{"formula": "A-type lanthana", "case": "manganese incorporated on the lanthanum sublattice, q = 0, S = 2, approximate C1 symmetry", "xc": "HSE06", "integrated spin density summed over all La sites [electrons]": 0.02, "integrated spin density summed over all Mn sites [electrons]": 3.83, "integrated spin density summed over all O sites [electrons]": 0.15}